At the HSE06 level, interstitial C in β-Ga2O3 (C2/m) (net spin 0 μB at charge +2 and 1 μB at charge +1) (remark: one charge is never the lowest (negative U); the host also self-traps holes; such barriers missed their lab check, and real ones can be far lower) shows a classical capture barrier from the configuration-coordinate curves (hole capture at charge +1) of 1.00 eV.
At the HISS level, a Cu-for-Si substitution in quartz (SiO2) (P3221) (net spin 4 μB at charge +1 and 3 μB at charge 0) (remark: the same atoms are lower as another defect; a lower electronic state was found; the carrier changes its orbital on the way; from an extrapolated curve; such barriers missed their lab check, and real ones can be far lower) shows a classical capture barrier from the configuration-coordinate curves (hole capture at charge 0) of 0.00 eV.
At the HSE06 level, a Ti-for-Hf substitution in ferroelectric orthorhombic HfO2 (net spin 2 μB at charge +2 and 1 μB at charge +1) (remark: the same atoms are lower as another defect; such barriers missed their lab check, and real ones can be far lower) shows a classical capture barrier from the configuration-coordinate curves (hole capture at charge +1) of 0.13 eV.
At the HISS level, substitutional Al complexed with substitutional Au in Si (net spin 1 μB at charge -1 and 0 μB at charge -2) (remark: such barriers missed their lab check, and real ones can be far lower) shows a classical capture barrier from the configuration-coordinate curves (electron capture at charge -1) of 0.01 eV, a Marcus capture barrier (electron capture at charge -1) of 0.01 eV and a Marcus capture barrier (hole capture at charge -2) of 1.73 eV.
According to HSE06, a Re-for-Si substitution in beta-Si3N4 (P63/m) (net spin 1 μB at charge -2 and 0 μB at charge -3) (remark: one charge is never the lowest (negative U); such barriers missed their lab check, and real ones can be far lower) has a classical capture barrier from the configuration-coordinate curves (electron capture at charge -2) of 0.75 eV, a Marcus capture barrier (electron capture at charge -2) of 0.36 eV and a Marcus capture barrier (hole capture at charge -3) of 2.20 eV.
According to HISS, W at an interstitial site in GaN (net spin 1 μB at charge +3 and 2 μB at charge +2, in a metastable form at charge +3) (remark: the carrier changes its orbital on the way; such barriers missed their lab check, and real ones can be far lower) has a classical capture barrier from the configuration-coordinate curves (electron capture at charge +3) of 0.97 eV, a Marcus capture barrier (electron capture at charge +3) of 1.12 eV and a Marcus capture barrier (hole capture at charge +2) of 0.30 eV.
At the r2SCAN level, Zn on La's site in hexagonal La2O3 (P-3m1) (net spin 2 μB at charge +1 and 1 μB at charge 0) (remark: the same atoms are lower as another defect; the carrier changes its orbital on the way; one vibration describes it poorly; the host also self-traps holes; from an extrapolated curve; such barriers missed their lab check, and real ones can be far lower) shows a classical capture barrier from the configuration-coordinate curves (hole capture at charge 0) of 0.15 eV and a Marcus capture barrier (hole capture at charge 0) of 0.11 eV.
According to HISS, a Pd-for-Zn substitution in ZnO (net spin 2 μB at charge +2 and 3 μB at charge +1) (remark: a lower electronic state was found; one vibration describes it poorly; such barriers missed their lab check, and real ones can be far lower) has a classical capture barrier from the configuration-coordinate curves (electron capture at charge +2) of 0.71 eV and a classical capture barrier from the configuration-coordinate curves (hole capture at charge +1) of 0.62 eV.